DFT results

| crystal | symmetry | system | functional | result | measured |
|---|---|---|---|---|---|
| Na2P3Pd5 | C2/c | (2 0 1) facet | r2SCAN meta-GGA | work function Φ 3.43 eV | - |
| Co6GaP2 | P-62m | - | r2SCAN meta-GGA | ρ_calc 8.01 g cm⁻³; decomposition energy (negative if stable) 171 meV/atom; E_coh per atom 4.39 eV/atom; N(E_F) 0.54 per eV per atom | - |
| La2MoO6 | I4_1/acd | - | strained cells' stresses (r2SCAN) | AMSET input longitudinal modulus 168 GPa | - |
| GeTe2Tl | P2_1/c | - | r2SCAN+rVV10 | V/N 35.3 Å³ per atom | - |
| LiCo2Ga3 | P-3m1 | - | r2SCAN meta-GGA | largest atom-resolved magnetic moment 0.69 Bohr magnetons; magnetic polarization J 0.00 T; abs((N_↑ − N_↓)/(N_↑ + N_↓)) at E_F 0.00 %; energy of the lowest non-ferromagnetic order relative to the ferromagnetic state -6 meV per magnetic atom | - |
| ordoñezite (zinc antimonate) | - | - | G0W0@r2SCAN (with r2SCAN's spin-orbit coupling added) | calculated smallest direct gap from G0W0 with spin-orbit coupling 3.25 eV; calculated difference between the direct and fundamental band gaps (G0W0+SOC) 0.00 eV | - |
| Ta2V3Ge | P63/mmc | - | r2SCAN meta-GGA | logarithmic average phonon frequency ω_log in r2SCAN 18.0 meV; defect-free London length λ_L with the r2SCAN functional 88 nm; coherence length ξ of the defect-free superconductor calculated with the r2SCAN functional 13 nm; superconducting gap variation over the Fermi surface (r2SCAN) 31 %; twice the first moment of the Eliashberg function α²F(ω) in r2SCAN 455 meV² | - |
| Au3CuO6 | P1 | - | r2SCAN meta-GGA | V/N 12.4 Å³ per atom | - |
| TiSiO4 | Cmcm | (112) surface | r2SCAN meta-GGA | specific surface energy 0.56 J m⁻² | - |
| Ca2Hf5O12 | P1 | - | r2SCAN with independent particles and HSE06's gap, at 589 nm | refractive-index anisotropy Δn at 589 nm (when below the direct energy gap) 0.045; refractive index at 589 nm (for photon energies below the direct gap) 2.01 | - |
| CoMnO2 | I-42d | - | r2SCAN+U | elastic shear modulus 31 GPa; modulus of elasticity 86 GPa | - |
| Ba7Sn4Sb3O21 | R-3m | - | r2SCAN+rVV10 | V/N 14.5 Å³ per atom | - |
| ZrCu | P4/nmm | - | r2SCAN meta-GGA | fully quasi-harmonic mean linear thermal expansivity at room temperature computed with r2SCAN 10.4 ppm/°C; r²SCAN fraction of the positive part of CTE(300 K) compensated by modes with γ_i < 0 0.00 %; thermally induced film stress on silicon per unit temperature difference (from the r2SCAN expansion coefficient) 1.40 MPa/K | ZrCu (amorphous): linear thermal expansion coefficient 8.2 10⁻⁶/K (298 K, thermoelastic internal friction peak) |
| Ba2AuInO4 | P4/mmm | - | r2SCAN meta-GGA | ρ_calc 7.31 g cm⁻³; decomposition energy (negative if stable) -9 meV/atom; E_coh per atom 4.74 eV/atom | - |
| AsP2Ru3Ti3 | P-6 | (21-31) facet | r2SCAN+rVV10 | specific surface energy 2.18 J m⁻² | - |
| Y3CuO6 | P-1 | temperature: 600 | HSE06 hybrid DFT | HSE06 lattice thermal conductivity κ_lat in the c direction at 600 K from the phonon Boltzmann equation 3.10 W/mK | - |
| Be2C2Sc | P-3m1 | spin-orbit: if heavy | r2SCAN meta-GGA | logarithmic average phonon frequency ω_log 54.3 meV; clean-limit London penetration depth (r2SCAN, with any spin-orbit correction) 43 nm; ξ_clean (r²SCAN, incl. spin-orbit coupling correction, if any) 147 nm; relative spread of the superconducting gap over the Fermi surface (r2SCAN, with any SOC correction) 24 %; λ⟨ω²⟩ (r2SCAN, with any SOC correction) 1796 meV² | - |
| rubidium perrhenate (RbReO4) | F-43m | - | PBE0 | formation energy per atom -1.76 eV/atom | RbReO4 (I41/a): formation enthalpy -256.9 kcal/mol (298 K) |
| FeMo8Ta | P4/m | - | r2SCAN meta-GGA | bulk elastic modulus 250 GPa | - |
| Ta2Zn3Al14Ge | R-3m | - | DFT (PBEsol) | V/N 15.9 Å³ per atom | - |
| GeNbRh | Pnma | - | r2SCAN+rVV10 | magnetization M 0.00 μ_B/atom | - |
| B4NZr3 | P-6m2 | - | r2SCAN meta-GGA | elastic shear modulus 205 GPa; modulus of elasticity 482 GPa | - |
| TaFeCo4 | P3m1 | - | r2SCAN, quasi-harmonic to first order | direction-averaged linear expansion coefficient α_L(300 K) computed with the r2SCAN functional 7.5 ppm/°C; average linear thermal expansion coefficient from 300 to 1000 K calculated with r2SCAN 7.9 ppm/°C; average Grüneisen parameter at room temperature (r2SCAN) 1.41; r2SCAN thermal pressure coefficient at room temperature 4.50 MPa/K | - |
| HfZrCl8 | C2 | - | r2SCAN+rVV10 | magnetization M 0.00 μ_B/atom | - |
| ordered Cd0.5Zn0.5Te | R3m | - | HSE06 hybrid DFT | calculated band gap E_g 1.60 eV | - |
| Zr2MoC3 | P63/mmc | - | r2SCAN meta-GGA | formation energy per atom -0.72 eV/atom | - |
| B6O12Te | Pnnm | - | HSE06 hybrid DFT | calculated minimum vertical gap between the valence and conduction bands 6.06 eV; calculated energy gap including spin-orbit interaction 5.95 eV; ρ_calc 3.32 g cm⁻³; decomposition energy (negative if stable) 94 meV/atom | - |
| In3Sn | Pm-3m | - | DFT (PBEsol) | V/N 25.8 Å³ per atom | - |
| Pt2Mo-type MoNi2 | - | spin-orbit: if heavy | r2SCAN meta-GGA | r2SCAN electron-phonon resistivity at room temperature in the lowest-resistivity direction, including any SOC correction 11.52 μΩ-cm; resistivity anisotropy ρ_max/ρ_min (r2SCAN, with any spin-orbit correction) 2.22; electrical resistivity due to phonon scattering at 77 K in the Ziman approximation, using r2SCAN with any correction for spin-orbit interaction 1.89 μΩ-cm; phonon-limited TCR at room temperature (r2SCAN, including any SOC correction) 0.377 % per K; r2SCAN Drude scattering time τ of electrons at room temperature, including any SOC correction 10.4 fs; r²SCAN intraband plasma frequency with spin-orbit coupling correction, if any 5.43 eV | - |
| Bi4F9Mg2NaO4 | Cc | - | a calculation of effective masses (r2SCAN on HSE06's structure, without spin-orbit coupling) | electron DOS mass 0.74 m_e; density of states effective mass of holes m_dh 6.64 m_e; average hole effective mass 9.21 m_e; minimum CB to CB+1 separation ΔE_min around the CBM 0.12 eV; smallest principal value of the conduction-band effective mass tensor 0.43 m_e; heaviest principal electron mass 5.66 m_e | - |
| Ag2O5SiZn2 | C2 | - | r2SCAN meta-GGA | smallest energy separation to the next band among states near the valence band maximum 0.07 eV; m_h* along the lightest direction 4.20 m_e; maximum eigenvalue of the hole effective-mass tensor 8.48 m_e; abs(E_v↑ − E_v↓) 0.00 eV; energy separation between the highest and second-highest valence bands at the VBM k-point 0.33 eV | - |
| zircon-type BNbO4 | - | temperature: 300 | HSE06 hybrid DFT | largest eigenvalue of the κ_l tensor at room temperature (HSE06 + BTE) 49.45 W/mK; HSE06-BTE average κ_lat at room temperature with no isotope scattering 40.69 W/mK; 4-phonon scattering normalised by total scattering for heat-transporting modes at room temperature (phonon Boltzmann equation, HSE06 hybrid DFT) 2.5 %; mean free path above which phonons carry half of the heat at room temperature (Boltzmann transport, HSE06) 109.5 nm; 300 K lattice thermal conductivity (LTC) along a from the Peierls–Boltzmann equation using HSE06 36.02 W/mK; bb component of the lattice thermal conductivity tensor at room temperature (BTE with HSE06 force constants) 36.02 W/mK | - |